Computed values

Crystal, Space group, Method, Mean distance from the Hg site to its first shell of neighbours [Å]
monoclinic SrHg₂Sn₂, "P2₁/m, No. 11", r²SCAN, 3.009
Hg8Te3Se5, Cm, rVV10, 3.008
monoclinic Sr₂HgPBi, "P2₁/m, No. 11", r²SCAN, 2.463